First-principles data

1. bare Ge(100) showing the p(2×2) buckled-dimer structure, reaction H2S → SH* + H* (dissociative adsorption), surface cell area 1.28 nm²: r2SCAN+rVV10 length of the new H-Ge bond in the product 1.53 Å, length of the new S-Ge bond in the product 2.26 Å